Calculated properties

ωB97M-V/SMD//B3LYP-D4 gives water-induced Si–H scission in SiF3-H under aqueous conditions (associative mechanism in pure water, 3 extra explicit H2O, alternative to the lowest-energy path found) (remark: this method missed its lab check; rough, as a constrained structure stands in for a saddle) a Gibbs free energy of activation ΔG‡ at 25 °C for the greatest climb from the reactants or any previously reached minimum of 67.6 kJ/mol.

r2SCAN-D4/SMD//B3LYP-D4 gives the aqueous reaction of water with the SiGe model cluster Ge(SiH3)2F-SiH3 that breaks the Ge–Si bond (competing direct path, no adduct formed, not the lowest path found, 3 extra explicit waters, pure water) (remark: this method missed its lab check; ωB97M-V's barriers for Ge and SiGe are far above those from measured etch rates) a Gibbs free energy of activation ΔG‡ at 25 °C for the greatest climb from the reactants or any previously reached minimum of 161.0 kJ/mol.